DFT results

At the HSE06-D3(BJ)//r2SCAN+rVV10 level, the ligand transfer O* + PF5 → O-PF4* + F*, which hands F to a top Si atom (originally bonded to 4 O) on amorphous SiO2 with a free OH coverage of 1.4 per nm² (1.45 nm^2 surface supercell) (remark: not checked against measurements; one patch of a glass that a learned potential made; the site is in a strained three-membered ring; the surface is metastable, as it has a lower form) shows a ΔE‡ relative to the adsorbed state of 0.43 eV, a relative energy of the transition state, with the separated reactants as zero of -0.10 eV and an overall activation energy, taken as the largest climb from any state to a later one of 0.43 eV.